Simulation summary

Calculations on Ba4CoRe2O12 [R-3m] with r2SCAN+U yield an enthalpy of formation of -2.57 eV per atom. With r2SCAN, we obtain for Ga2SeS2 [Imm2] an rms vibrational amplitude of S in the a direction at 298 K of 0.093 Å, an rms vibrational amplitude of S in the b direction at 298 K of 0.107 Å and a r.m.s. amplitude of thermal vibration of S along the c-axis at T = 298 K of 0.099 Å. Calculations on AlCrS3 [Pnma] (600 K) with r2SCAN yield a phonon frequency below which 50% of the heat is carried of 69 cm⁻¹ and a phonon frequency below which 90% of the heat is carried of 152 cm⁻¹. With r2SCAN and HSE06, we obtain for orthorhombic manganese germanium nitride a 11 component of the elastic stiffness tensor in Voigt notation of 262 GPa, a 12 component of the elastic stiffness tensor in Voigt notation of 116 GPa, a 13 component of the elastic stiffness tensor in Voigt notation of 100 GPa, a 22 component of the elastic stiffness tensor in Voigt notation of 274 GPa, a 23 component of the elastic stiffness tensor in Voigt notation of 116 GPa and a 33 component of the elastic stiffness tensor in Voigt notation of 309 GPa. Calculations on Ti2ZnC [P63/mmc] with r2SCAN yield an electron-phonon interaction constant λel-ph of 0.43, a relative contribution of the three lowest phonon branches to λ of 46 %, a Tc of 0.42 K, a Tc^aniso of 1.3 K, a McMillan Tc of 0.58 K and an Allen–Dynes Tc of 0.59 K. Calculations on Bi2Cu(SeO3)4 [P2_1/c] with r2SCAN yield a V/N of 15.3 Å3/atom. With r2SCAN, we obtain for SrBi2O6 [P6_3/mcm] a Sr root mean square displacement (1D RMSD) at 298 K of 0.094 Å, a Bi root mean square displacement (1D RMSD) at 298 K of 0.081 Å and an O root mean square displacement (1D RMSD) at 298 K of 0.105 Å. Calculations on YPS [Pnma] (600 K) with r2SCAN yield a phonon frequency below which 50% of the heat is carried for a grain size of 100 nm of 91 cm⁻¹ and a phonon frequency below which 90% of the heat is carried for a grain size of 100 nm of 186 cm⁻¹.